DFT results

Compound & System & Functional & Remark & Result \\
\hline
α-SiO$_2$(0001) (quartz) with 9.7 geminal Si–OH groups per nm² & C atom (in C12H33HfN4; bonded to 3 H and N; 1.6 Å above the adsorbate-free surface's top heavy atom; one of 2 alike) of reacted Hf(NEtMe)4 (turned into C12H33HfN4 (with H from the slab, on O)), coverage 0.70 × 10¹⁴ cm⁻² & HSE06 ΔSCF on r²SCAN+rVV10 geometries & not checked against measurements; other products may be lower & ΔBE(C 1s) relative to C bonded to 3 H and 1 N in Hf(NEtMe)4(g) -0.59 eV \\
Si(100)(2×1) with 0.5 ML NH$_2$ and 0.5 ML H paired on each dimer, with NH$_2$ confined to one side of the row & C atom (in C2H4O2; bonded to 2 O and C, and to Si of the surface) of reacted acetic acid (inserted into a surface Si-Si bond), coverage 0.85 × 10¹⁴ cm⁻² & HSE06 ΔSCF on r²SCAN+rVV10 geometries & not checked against measurements; other products may be lower & C 1s core-level shift with respect to C bound to 2 O and another C in gaseous AcOH -4.02 eV \\
SiO$_2$/4H-SiC(11$\bar{2}$0) stack & C atom (bonded to 4 Si at 1.86 to 1.88 Å; 3.1 Å from the defect's centre; 5.3 Å into the 4H-SiC from the interface) at a C vacancy (charge 0; 3.8 Å into the 4H-SiC from the interface) in a stack & r²SCAN ΔSCF on HSE06 geometries & atoms' shifts narrowly missed their lab check; one small model of the interface & change in the same atom's C 1s binding energy on introducing the defect -0.18 eV \\
bare monoclinic HfO2(-111) & C atom (in C3H10NSi; bonded to 3 H and Si; one of 3 alike) of reacted SiMe3(NHSiMe3) (split into C3H9Si (on O) and C3H10NSi (on Hf)), coverage 0.76 per nm² & HSE06 ΔSCF on r²SCAN+rVV10 geometries & not checked against measurements; other products may be lower & core-level C 1s binding-energy shift (relative to C bonded to 3 H and Si in gaseous SiMe3(NHSiMe3)) -0.50 eV \\
bare Ru(0001) & C atom (bonded to 2 F and C, and to Ru of the surface; C-F 1.35 to 1.36 Å, C-C 1.44 Å, C-surface Ru 2.07 Å) of intact adsorbed hexafluorobutadiene, coverage 0.99 per nm² & PBEsol ΔSCF on r²SCAN+rVV10 geometries & not checked against measurements & C 1s core-level shift relative to C bonded to 2 F and one C in gas-phase C$_4$F$_6$ after adding the work function of the adsorbate-free surface -2.96 eV \\
bare (0001) surface of α-Al$_2$O$_3$ & C atom (bonded to 3 H and C; one of 8 alike) of intact adsorbed Ti(OiPr)4, coverage 0.73 × 10¹⁴ cm⁻² & PBEsol ΔSCF on r²SCAN+rVV10 geometries & not checked against measurements & core-level C 1s binding-energy shift (relative to C bonded to 3 H and C in gaseous Ti(OiPr)4) -0.17 eV \\
clean Mo(110) surface & C atom (bonded to 3 C, and to Mo of the surface) of intact adsorbed benzaldehyde, coverage 0.89 × 10¹⁴ cm⁻² & r²SCAN ΔSCF on r²SCAN+rVV10 geometries & not checked against measurements & core-level C 1s binding-energy shift (relative to C bonded to 3 C in gaseous benzaldehyde, after adding the adsorbate-free surface's work function) -1.58 eV; initial-state part of the C 1s shift (relative to C bonded to 3 C in gaseous benzaldehyde, after adding the adsorbate-free surface's work function) 1.26 eV; final-state (screening) part of the C 1s shift (relative to C bonded to 3 C in gaseous benzaldehyde, after adding the adsorbate-free surface's work function) -2.84 eV \\
(111) surface of iridium with 25% of its fcc hollows occupied by oxygen in a 2×2 superstructure & C atom (in C4H10AlO; bonded to 3 H and C; C-C 1.52 Å) of reacted AlMe2(OiPr) (split into C4H10AlO (on Ir and O) and CH3 (on O)), coverage 0.98 × 10¹⁴ cm⁻² & r²SCAN ΔSCF on r²SCAN+rVV10 geometries & not checked against measurements; other products may be lower & core-level C 1s binding-energy shift (relative to C bonded to 3 H and C in gaseous AlMe2(OiPr), after adding the adsorbate-free surface's work function) -0.42 eV; initial-state part of the C 1s shift (relative to C bonded to 3 H and C in gaseous AlMe2(OiPr), after adding the adsorbate-free surface's work function) 1.29 eV; final-state (screening) part of the C 1s shift (relative to C bonded to 3 H and C in gaseous AlMe2(OiPr), after adding the adsorbate-free surface's work function) -1.71 eV \\
C-type (bixbyite) In$_2$O$_3$(111) without adsorbates & C atom (in C2H5S; bonded to 3 H and C) of reacted EtSH (split into C2H5S (on In) and H (on O)), coverage 0.56 × 10¹⁴ cm⁻² & r²SCAN ΔSCF on r²SCAN+rVV10 geometries & not checked against measurements; other products may be lower & C 1s XPS chemical shift from C bound to 3 H and one C in gas-phase CH3CH2SH -0.80 eV; initial-state part of the C 1s shift (relative to C bonded to 3 H and C in gaseous EtSH) 0.39 eV; final-state (screening) part of the C 1s shift (relative to C bonded to 3 H and C in gaseous EtSH) -1.19 eV \\
bare ($\bar{1}$11) surface of monoclinic ZrO$_2$ & C atom (in C5H7O2; bonded to 3 H and C; one of 2 alike) of reacted acetylacetone (enol) (split into C5H7O2 (on Zr) and H (on O)), coverage 0.75 × 10¹⁴ cm⁻² & HSE06 ΔSCF on r²SCAN+rVV10 geometries & not checked against measurements; other products may be lower & C 1s BE shift from Hacac vapor (reference atom: C bonded to 3 H and C, heavy-neighbor distance 1.50 Å) -0.76 eV \\
4H-carborundum & C$_\text{i}$–P$_\text{C}$, 4H polytype, charge +1, on the C site with 4 Si at 1.89 Å, atom: C with 1 C at 1.48 Å, 2 Si at 1.80 to 1.89 Å and 1 P at 1.87 Å, part of the defect & r²SCAN ΔSCF & such values missed their lab check & C 1s core-level binding energy shift relative to the average over C sites in the perfect crystal 0.60 eV; C 1s initial-state CLS vs. site-averaged C in the defect-free host 0.92 eV; final-state contribution to the C 1s core-level shift relative to the average over C sites in the perfect crystal -0.32 eV \\